| Formula | System | Theory | Remark | Initial-state contribution to the O 1s binding energy shift from the average over O atoms in the defect-free film [eV] | Initial-state chemical shift of the O 1s XPS binding energy from the same atom's defect-free value [eV] |
|---|---|---|---|---|---|
| In-Ga-Zn oxide (amorphous, 1:1:2 metal atomic ratio) | O atom (bonded to 1 In and 3 Zn; 3.91 Å from the defect) at interstitial H (charge -1; as a hydroxyl; nearest metals Zn at 2.4 Å, Zn at 2.5 Å, Zn at 2.6 Å, Zn at 2.7 Å and In at 2.8 Å) | DFT (r2SCAN) | not checked against measurements; a learned potential made the glass; it may ionize in a larger cell; metals trap two of the electrons, and in HSE06 such forms are almost never as stable as charge +1; without the cell's charged background, about 0.2 eV higher per unit of positive charge; with the core hole its sign may differ | -0.26 | 0.02 |
| amorphous Ga-Zn oxide (Ga:Zn = 2:1) | O atom (bonded to 2 Ga and 1 Zn; 2.95 Å from the defect) at interstitial H (charge -1; as H on metal; nearest metals Ga at 1.6 Å, Zn at 1.8 Å, Zn at 3.0 Å, Ga at 3.4 Å and Ga at 3.4 Å) | DFT (r2SCAN) | not checked against measurements; a learned potential made the glass; usually not the lowest form at this charge; without the cell's charged background, about 0.2 eV higher per unit of positive charge; with the core hole its sign may differ | -0.55 | -0.11 |
| In-Ga-Zn oxide (amorphous, 3:1:1 metal atomic ratio) | O atom (bonded to 3 In and 1 Zn; 2.97 Å from the defect) at an O vacancy holding two H (charge +2; as one H on metal and a hydroxyl; the missing O was bonded to 2 In and 1 Ga; nearest metals Ga at 1.7 Å, In at 2.3 Å, In at 2.9 Å, In at 3.3 Å and Zn at 3.4 Å) | DFT (r2SCAN) | not checked against measurements; a learned potential made the glass; includes a lasting rearrangement of the glass; without the cell's charged background, about 0.2 eV higher per unit of positive charge; with the core hole its sign may differ | 0.26 | 0.31 |
| Ga2O3 in the amorphous phase | O atom (bonded to 3 Ga; to 4 Ga without the defect; 3.92 Å from the defect) at interstitial H (charge -1; as H on metal; nearest metals Ga at 1.6 Å, Ga at 1.9 Å, Ga at 2.9 Å, Ga at 3.0 Å and Ga at 3.4 Å) | DFT (r2SCAN) | not checked against measurements; a learned potential made the glass; usually not the lowest form at this charge; includes a lasting rearrangement of the glass; without the cell's charged background, about 0.2 eV higher per unit of positive charge; with the core hole its sign may differ | 0.17 | -0.32 |